formula, symmetry, system, theory, remark, result, expt.
L12 MgAg3, -, "(111) slab, MgAg3-terminated, with MgAg3 beneath", r2SCAN, -, outward shift δz of outer Mg atoms with respect to mid-slab 0.06 angstrom; outward shift δz of outer Ag atoms with respect to mid-slab -0.05 angstrom, -
HoRuSi, Pnma, "(100) surface, ending in Ho over Ru", r2SCAN, -, γ_surf 1.88 J m⁻², -
MnTiO4, P21/c, "(010) surface, ending in 2 O over MnTi", r2SCAN+U, -, outward shift δz of outer O atoms with respect to mid-slab 0.03 angstrom, -
BN, -, "aluminum hopping between interstitial positions, zinc-blende, q=+3", RPA+ on HSE06's orbitals, this method missed its lab check, 3D migration barrier 2.67 eV, -
BaZr(BO3)2, R-3, "K_Ba, at the chemical potential limit most favorable to the defect", r2SCAN with HSE06 band edges, further charges may be stable, E_form (E_F at midgap) -0.38 eV, -
lithium titanium oxide Li2Ti6O13, C2/m, "F_O, site multiplicity 4, Wyckoff letter i, coordinates 0.16, 0, 0.9", r2SCAN with HSE06 band edges, further charges may be stable, "0–0 transition energy for hole capture starting from charge state 0 3.87 eV; d_FC (hole capture, initial charge state 0) 0.78 eV; average phonon energy ⟨ħω⟩ for hole trapping at a defect of charge 0 88 meV; lower limit on the Huang–Rhys factor for hole capture by a center of charge 0 8.9; classical barrier height E_b for nonradiative h⁺ capture at q = 0 3.08 eV; luminescence band maximum for radiative capture of a hole by the defect with charge 0 3.09 eV", -
calcium vanadium oxide Ca3V2O8, C2/m, -, r2SCAN, -, computed minimum vertical gap between the valence and conduction bands 4.02 eV, "Ca3V2O8 (R3c): optical gap 3.5 eV (fundamental absorption boundary, optical absorption)"
barium germanide Ba2Ge, Pnma, "(100) slab, Ba-terminated, with Ba beneath, from the bulk band edges", r2SCAN, -, electron affinity 1.71 eV, -
lanthanum zinc arsenide LaZn3As3, Pnma, "C_As, Wyckoff 4c, x = 0.41, y = 0.25, z = 0.38, in the chemical potential limit that most favors the defect", r2SCAN with HSE06 band edges, -, formation energy E_f of the defect with charge 0 for a Fermi level at the top of the valence band 2.54 eV; formation energy E_f of the defect with charge -1 for a Fermi level at the top of the valence band 2.55 eV, -
K8At5Br3, R-3m, -, r2SCAN+rVV10 with HSE06 band edges, -, n-type doping limit below the CBM -0.61 eV, -
monoclinic HfO2, P21/c, Ba_Hf–F_O, HSE06, the host may rearrange around Ba_Hf–F_O(+2); a lower state of Ba_Hf–F_O(+2) may be missing; shallow levels aren't counted, highest stable q 2 e, -
manganese niobium telluride MnNbTe2, Cmce, -, r2SCAN+rVV10, -, Φ_monolayer 4.47 eV; net moment μ_net of the free-standing layer 2.74 μB per formula unit; monolayer thickness t (top to bottom atomic plane) 4.87 angstrom; d_interlayer (bulk) 7.44 angstrom; shortest distance between atoms in adjacent layers 4.01 angstrom, -
indium telluride In2Te3, I41md, "Zn_In, at the chemical potential limit most favorable to the defect", r2SCAN+rVV10 with HSE06 band edges, further charges may be stable, formation energy E_f of the defect with charge +1 for a Fermi level at the top of the valence band 1.34 eV; formation energy E_f of the defect with charge 0 for a Fermi level at the top of the valence band 1.04 eV; formation energy E_f of the defect with charge -1 for a Fermi level at the top of the valence band 1.45 eV, -
Sr2YbSbO6, P21/c, "(10-1) slab, O-terminated, with O and O beneath", r2SCAN, -, outward shift δz of outer O atoms with respect to mid-slab -0.36 angstrom, -
Sr2IrO4, I41/acd, dilute Cu solute, r2SCAN, it replaces Ir, ΔH_sol at saturation 0.35 eV; volume difference relative to the pure host -0.8 Å³ per solute atom; impurity magnetic moment 0.7 μB, -
ZnGeF6, R-3, "(01-12) slab, F-terminated, with 2 F beneath, from the bulk band edges", HSE06, -, electron affinity 4.79 eV, -
C14H9LaN2O10, P-1, -, r2SCAN+rVV10, -, exfoliation energy normalised by in-plane area 23.4 meV Å⁻²; energy per atom required to isolate a layer from the bulk 37 meV/atom; single-layer ionization energy (IE) 6.82 eV; electron affinity (EA) of a single layer 3.84 eV, -
4H-SiC, P63mc, Ti_Si–O_i, HSE06, -, metastable acceptor ionization energy (−/0) 3.13 eV; metastable (−/0) thermodynamic transition level below the conduction band edge 0.01 eV; metastable (2−/−) thermodynamic transition level above the valence band edge 2.00 eV; metastable (2−/−) thermodynamic transition level below the conduction band edge 1.14 eV, -
copper aluminum bromide CuAlBr4, P-42c, Se_Br, DD-RSH-CAM, further charges may be stable, acceptor ionization energy (−/0) 3.42 eV; (−/0) thermodynamic transition level below the conduction band edge 2.70 eV, -
Li6Ho(BO3)3, P21/c, "N on O's site, site 4e at 0.35 0.69 0.16, in the growth that favours it most", r2SCAN with HSE06 band edges, -, formation energy E_f of the defect with charge +1 for a Fermi level at the top of the valence band 1.99 eV; formation energy E_f of the defect with charge 0 for a Fermi level at the top of the valence band 2.66 eV; formation energy E_f of the defect with charge -1 for a Fermi level at the top of the valence band 5.14 eV, -
YOF, -, "Na migration by the interstitial mechanism, rhombohedral, charge +1", HSE06, this method missed its lab check, migration energy barrier E_m within the (0 0 1) plane 3.30 eV, -
Ag2Ga2TeS3, C2, "(20-1) slab, Ag-terminated, with S beneath, from the bulk band edges", HSE06, -, electron affinity 4.05 eV, -
MgSO4, Cmcm, "(111) slab, terminated by half a layer of Mg, with O, 2 O, S and MgO beneath, from the bulk band edges", r2SCAN, -, electron affinity 1.80 eV, -
Rb2Zn2AsP, P-6m2, "Va_P, at the chemical potential limit most favorable to the defect", r2SCAN+rVV10 with HSE06 band edges, further charges may be stable, E_form (E_F at midgap) 2.15 eV, -
intermetallic BaSr3In, P21/c, "Va_In×, indium chemical potential at its upper limit", r2SCAN, -, ΔE_f without atomic relaxation 1.76 eV; ΔM_tot -6.2 μB, -
chalcopyrite CuAlS2, -, "N_S, at the chemical potential limit most favorable to the defect", r2SCAN with HSE06 band edges, -, E_form (E_F at midgap) 1.24 eV, -
ordered Mg0.25Hg0.75S, P-43m, Hg_i, r2SCAN+rVV10 with HSE06 band edges, further charges may be stable, (+/2+) thermodynamic transition level above the valence band edge 1.34 eV; (+/2+) thermodynamic transition level below the conduction band edge 0.02 eV; (0/+) thermodynamic transition level above the valence band edge 1.36 eV; donor ionization energy (0/+) 0.01 eV, -
copper magnesium oxide Cu2Mg7O9, P-1, "(1-21) slab, terminated by 2 O, with Cu2Mg7O5 beneath", r2SCAN, -, outward shift δz of outer O atoms with respect to mid-slab 0.06 angstrom, -
zinc-blende InAs, -, "In_i, at the chemical potential limit most favorable to the defect", r2SCAN+rVV10 with HSE06 band edges, further charges may be stable, E_form (E_F at midgap) 1.85 eV, -
low-temperature monoclinic BaBiO3, P21/c, "(001) surface, ending in O over 2 Ba", r2SCAN, -, work function Φ 2.54 eV, -
double perovskite Ba2YSbO6, Fm-3m, F on O's site, r2SCAN with HSE06 band edges, -, (−/+) thermodynamic transition level above the valence band edge 4.16 eV; (−/+) thermodynamic transition level below the conduction band edge 1.56 eV, -
ZnC6H2O4N2·2H2O, P-1, "H vacancy, site 2i at 0.2 0.75 0.64", r2SCAN+rVV10 with HSE06 band edges, further charges may be stable, (0/+) thermodynamic transition level above the valence band edge 0.82 eV; donor ionization energy (0/+) 2.78 eV; acceptor ionization energy (−/0) 3.55 eV; (−/0) thermodynamic transition level below the conduction band edge 0.05 eV, -